First-principles data

When ZrNi2Sn (Fm-3m) is measured, the band gap is 0 eV (Heusler, a metal, no gap). ZrNi2Sn (space group Fm-3m) was studied in PBEsol, where its calculated bandgap energy equals 0.00 eV.
Within r²SCAN0, tetragonal scheelite BiVO<sub>4</sub> (space group I4<sub>1</sub>/a) is found to have a calculated largest eigenvalue gap in the neighborhood of the Fermi level of 4.363 eV and a calculated HOMO-LUMO energy gap ΔE<sub>HL</sub> of 4.363 eV.
Within mBEEF, Mg<sub>2</sub>AgGaSe<sub>4</sub> (space group I-42m) is found to have an average electron effective mass of 0.19 m0.
The (10-11) face of Ni (space group R-3m) (d<sub>slab</sub> = 10.5 Å) was studied in PBEsol, where its nearest-neighbor distance averaged over all atoms equals 2.412 Å, its geometric slab thickness excluding atomic radii equals 9.086 Å and its shortest interatomic distance d<sub>min</sub> equals 2.372 Å.
A neutral Al vacancy in Ba2Mg3Al (space group R-3m) (24-atom cell, from the pure elements) was studied in HSE06 (remark: doubtful: it includes the strain energy of another functional's geometry), where its defect formation energy equals 0.84 eV.
A neutral zinc vacancy (V<sub>Zn</sub>) (site 1 of 3) in ordered Cd<sub>0.5</sub>Zn<sub>0.5</sub>Se (space group C2) (36-atom supercell) was studied in PBEsol (remark: doubtful), where its total spin magnetic moment of the cell equals 0.208 μB and its maximum spin magnetic moment on a single atom equals 0.026 μB.
Within PBEsol, the (010) face of Cu<sub>2</sub>CdGeS<sub>3</sub>Te (space group Cm) (d<sub>slab</sub> = 7.9 Å) is found to have a calculated bandgap energy of 1.44 eV.
The (11-20) face of ordered Mg<sub>0.8</sub>Zn<sub>0.2</sub>Se (space group R3m) (d<sub>slab</sub> = 8.3 Å) was studied in N12-SX, where its EA equals 2.94 eV.
Within PET-OMAD-S (machine-learned potential), a neutral Si vacancy (next to 3 Nb, 5 Si, 1 Ta and 1 W) in TaNbWSi6 (space group Fmm2) (27-atom cell, from the pure elements) is found to have a defect formation energy of 2.67 eV.
BaSi<sub>7</sub>P<sub>10</sub> (space group P1) was studied in HSE06, where its calculated largest eigenvalue gap in the neighborhood of the Fermi level equals 1.411 eV and its calculated HOMO-LUMO energy gap ΔE<sub>HL</sub> equals 1.411 eV.
CaAg<sub>3</sub>Ga<sub>3</sub> (space group P2<sub>1</sub>/m) was studied in PET-OMAD-S (machine-learned potential), where its enthalpy of formation equals -0.25 eV per atom.
Within r²SCAN, the (11-20) face of Be<sub>2</sub>HgZnTe<sub>4</sub> (space group P3m1) (d<sub>slab</sub> = 4.2 Å) is found to have an EA of 3.18 eV.
Within r²SCAN+D4, Cl substituting for Te in AgSbTe2 (space group Fd-3m) (12.5% Cl) is found to have a calculated HOMO-LUMO energy gap ΔE<sub>HL</sub> of 0.000 eV.
Within MS-B86bl, PtAuAl<sub>4</sub> (space group P4/mmm) is found to have a near-Fermi-level density of states (DOS, window half-width ≈ 0.4 eV) of 0.358 states/eV per atom.
The (11-20) face of Sc<sub>4</sub>Au<sub>3</sub>In (space group R-3m) (d<sub>slab</sub> = 9.6 Å) was studied in PBEsol, where its calculated bandgap energy equals 0.00 eV.
Within EAM (force field), CoPt2Cu (space group R3m) is found to have an elastic stiffness constant C<sub>44</sub> of 53.99 GPa, a Poisson's ratio (Voigt–Reuss–Hill average) of 0.360, a polycrystalline longitudinal sound velocity of 4.110 km s⁻¹, a polycrystalline shear wave velocity of 1.921 km s⁻¹ and a Debye temperature derived from elastic moduli of 272.2 K.